Relaxed structures from a DFT study of the aqueous cleavage of the Ga-N bond of Ga(NH2)2(NH3)-NHGa(NH2)2(NH3) (a cluster model of GaN) by HCl; 3 further explicit waters, its parts already together

They can include metastable forms and fragments. Learned potentials proposed many of the starting structures.

The reactants' complex (1 Cl, 2 Ga, 22 H, 7 N and 3 O atoms, singlet), relaxed in B3LYP-D4 in a continuum of water:
35
pbc="F F F"
N -2.731 -2.176 -0.866
Ga -1.217 -0.862 -1.291
N -0.266 -1.339 -2.864
N -1.945 0.89 -1.349
N -0.082 -1.099 0.277
Ga 0.932 0.557 1.059
N 2.777 -0.145 0.197
N 2.026 2.201 1.933
N -0.916 1.268 1.904
Cl -2.842 -1.466 2.321
O 1.342 -0.362 2.739
O 0.684 1.705 -0.5
O 1.779 0.563 -2.677
H -2.988 -2.059 0.131
H -3.567 -2.014 -1.434
H 0.071 -2.304 -2.85
H -0.82 -1.239 -3.717
H -2.308 1.144 -2.27
H -2.702 1.046 -0.682
H -2.455 -3.154 -1.001
H 0.598 -1.84 0.088
H 2.718 -0.123 -0.827
H 2.975 -1.108 0.478
H 1.415 2.852 2.432
H 2.73 1.884 2.603
H -0.768 1.74 2.798
H -1.398 1.93 1.291
H -1.566 0.488 2.082
H 2.509 2.747 1.215
H 0.844 -1.188 2.802
H 3.593 0.411 0.464
H -0.673 -1.46 1.036
H 1.403 1.048 -1.887
H -0.247 1.617 -0.809
H 1.099 -0.153 -2.828

The products' complex (1 Cl, 2 Ga, 22 H, 7 N and 3 O atoms, singlet), relaxed in B3LYP-D4 in a continuum of water:
35
pbc="F F F"
N 1.782 0.788 -0.676
Ga 0.875 1.581 1.063
N 0.992 -0.367 1.911
N 0.672 3.487 0.026
N -1.015 1.126 0.231
Ga -0.662 -2.362 -0.887
N -2.593 -1.949 -2.164
N -1.712 -1.698 0.577
N 0.268 -1.264 -2.154
Cl -1.037 -4.621 -1.454
O 0.989 -2.702 0.138
O -0.07 2.295 2.617
O 2.675 2.053 1.666
H 2.624 0.273 -0.407
H 1.18 0.124 -1.218
H 1.014 -1.175 1.257
H 0.2 -0.516 2.539
H 0.504 3.418 -0.981
H -0.101 4.029 0.42
H 0.531 2.347 3.373
H -1.725 1.74 0.636
H -3.405 -2.442 -1.788
H -2.838 -0.957 -2.205
H -2.711 -1.892 0.501
H 2.092 1.516 -1.323
H -1.315 0.136 0.407
H 1.138 -1.705 -2.46
H -0.258 -1.049 -3.001
H -1.408 -2.063 1.481
H 0.858 -3.448 0.74
H -2.476 -2.269 -3.128
H -1.044 1.268 -0.781
H 1.834 -0.42 2.488
H 1.52 4.046 0.148
H 2.622 2.669 2.41

The reactants' complex (1 Cl, 2 Ga, 22 H, 7 N and 3 O atoms, singlet), relaxed in B3LYP-D4 in a continuum of water:
35
pbc="F F F"
N -1.79 -0.26 -0.052
Ga -0.084 -1.498 0.09
N -0.297 -1.956 -2.014
N -1.497 -3.152 0.408
N 1.144 0.113 -0.433
Ga 0.859 1.928 0.308
N -0.851 2.304 1.082
N 0.186 2.631 -1.639
N 1.609 1.17 2.197
Cl -1.974 0.638 -3.283
O 2.29 3.165 0.128
O -0.036 -1.147 2.022
O 1.381 -2.799 0.1
H -2.624 -0.679 0.365
H -2.024 -0.01 -1.023
H -0.768 -1.203 -2.538
H -0.816 -2.818 -2.197
H -2.33 -3.132 -0.185
H -1.035 -4.05 0.246
H 1.073 0.291 2.335
H 1.181 0.167 -1.453
H -1.605 0.637 0.447
H -1.823 -3.156 1.377
H 0.971 2.706 -2.289
H -0.222 3.566 -1.571
H 1.447 1.784 2.998
H 2.604 0.936 2.194
H 0.289 -1.932 2.482
H -0.518 2.027 -2.094
H 2.853 3.155 0.914
H -0.843 2.457 2.091
H 2.081 -0.199 -0.164
H 0.629 -2.083 -2.429
H -1.345 3.093 0.664
H 1.886 -2.694 0.918

A reactant or product on its own (1 Cl, 1 Ga, 7 H and 3 N atoms, singlet), relaxed in B3LYP-D4 in a continuum of water:
12
pbc="F F F"
N 1.935 -0.011 -0.191
Ga 0.069 0.101 -0.384
N -0.832 -1.441 -0.968
N -0.668 0.472 1.481
Cl -0.631 2.056 -1.36
H 2.384 -0.55 -0.934
H 2.404 0.895 -0.156
H -1.823 -1.289 -1.162
H -0.425 -1.849 -1.812
H -0.459 -0.3 2.122
H -0.267 1.322 1.889
H -1.686 0.593 1.475
